Simulation summary

| Compound | Symmetry | System | measured | Functional | Remark | Result |
|---|---|---|---|---|---|---|
| orthorhombic Ag<sub>3</sub>Sn<sub>2</sub> | Pnma | - | - | r2SCAN+rVV10 | - | magnetization M 0.0 μ_B/atom |
| tetragonal Tl<sub>2</sub>HgSnSe<sub>4</sub> | I-42m | (310) surface plane | - | r2SCAN+rVV10 | - | surface energy γ 0.4 J/m^2 |
| rhombohedral SmYFe<sub>6</sub> | R3m | - | - | r2SCAN | 4f moments left out | maximum atomic magnetic moment μ<sub>max</sub> 2.72 μ_B; volume magnetization μ<sub>0M</sub> 1.22 T; magnitude of the spin polarization at the Fermi level 64 %; energetic preference for ferromagnetism over the lowest-lying alternative ordering 43 meV per magnetic atom |
| trigonal beryllium perrhenate | P-3m1 | - | - | r2SCAN | - | shear modulus μ 17 GPa; elastic modulus (E) 44 GPa |
| cubic In<sub>3</sub>GaSb<sub>4</sub> | P-43m | - | - | the study of doping limits (r2SCAN+rVV10, against HSE06's band edges) | - | depth of the n-type pinning level below the bottom of the conduction band -0.60 eV; p-type dopability limit above the valence band edge -0.64 eV; min(n-type doping limit below CBM, p-type doping limit above VBM) -0.64 eV |
| monoclinic Fe<sub>7</sub>Si<sub>4</sub>O<sub>16</sub> | P2<sub>1</sub>/c | (100) surface plane | - | r2SCAN+U | - | adsorption energy E<sub>ads</sub> of H<sub>2</sub>O on a surface metal or metalloid cation -1.38 eV; adsorption energy E<sub>ads</sub> of NH<sub>3</sub> on a surface metal or metalloid cation -1.58 eV; adsorption energy difference (H<sub>2</sub>O minus NH<sub>3</sub>) at a metal or metalloid cation site 0.20 eV |
| CrB-type NdGa | - | - | - | r2SCAN+rVV10 | - | bulk elastic modulus 61 GPa |
| claudetite II (arsenic trioxide) | P2<sub>1</sub>/c | - | density = 4020 kg/m³ (monoclinic (claudetite II)) | r2SCAN+U | - | ρ 4.03 g cm⁻³; energy relative to competing phases -118 meV/atom |
| hexagonal Hf<sub>3</sub>GeN<sub>2</sub> | P6<sub>3</sub>/mmc | (10-10) surface plane | - | r2SCAN | - | work function 3.0 eV |
| tetragonal Ta<sub>5</sub>W<sub>3</sub> | P4/mmm | (001) surface plane, slab: large | - | RPBE | - | H adsorption energy (RPBE) -0.74 eV; N adsorption energy (RPBE) -2.58 eV; RPBE adsorption energy difference E<sub>ads</sub>(H) − E<sub>ads</sub>(N) 1.847 eV |
| NaBaRhH6 | F-43m | - | - | evGW0 from r2SCAN | - | smallest direct gap from eigenvalue self-consistent GW0 5.27 eV |
| cubic Ge<sub>7</sub>CF<sub>32</sub> | I-43m | - | - | optB86b-vdW | - | magnetization M 0.0 μ_B/atom |
| Ti5Si3 | P63/mcm | interstitial S | - | r2SCAN | - | interstitial sulfur binding energy 3.29 eV; ΔV on adding one S atom 9.0 Å^3; change in total magnetic moment of the cell on adding one S atom 0.00 μ_B |
| spinel magnesium orthogermanate | - | - | Mg2GeO4 (spinel, Fd-3m): optical gap = 5.1 eV (film, spectroscopic ellipsometry) | HSE06 | - | calculated bandgap 5.2 eV |
| monoclinic Bi<sub>3</sub>SbTe<sub>6</sub> | Cm | - | - | r2SCAN+D4 | - | magnetization M 0.0 μ_B/atom |
| orthorhombic Y<sub>2</sub>Pt<sub>4</sub>Ga<sub>3</sub> | Cmce | (101) surface plane | - | r2SCAN | - | work function 4.3 eV |
| cubic Al<sub>31</sub>Bi | Pm-3m | (100) surface plane | - | r2SCAN | - | surface energy γ 0.8 J/m^2 |
| orthorhombic Na<sub>2</sub>MgBr<sub>2</sub>Cl<sub>2</sub> | Pbam | - | - | HSE06 | - | calculated min. direct gap 5.39 eV |
| monoclinic strontium tellurite | P2<sub>1</sub>/m | - | - | HSE06 with spin-orbit coupling where it matters, over all directions | - | electron effective mass m* 1.62 mₑ |
| hexagonal BaZrGe<sub>3</sub>O<sub>9</sub> | P-6c2 | - | - | r2SCAN | - | cell volume per atom 16 Å³ per atom |
| orthorhombic EuLu<sub>2</sub>O<sub>4</sub> | Pnma | - | - | HSE06 | - | calculated bandgap 2.1 eV |
| monoclinic Sc<sub>31</sub>SbO<sub>32</sub>(O<sub>2</sub>)<sub>16</sub> | Cm | - | - | r2SCAN | - | magnetization M 0.0 μ_B/atom |
| K2TeSe3 | P21/c | (100) surface | - | r2SCAN+rVV10 | - | VBM depth below vacuum 5.4 eV |
| trigonal Fe<sub>10</sub>Al<sub>6</sub>B | P-31m | - | - | r2SCAN | - | maximum atomic magnetic moment μ<sub>max</sub> 2.54 μ_B; volume magnetization μ<sub>0M</sub> 1.30 T; magnitude of the spin polarization at the Fermi level 49 %; energetic preference for ferromagnetism over the lowest-lying alternative ordering 106 meV per magnetic atom |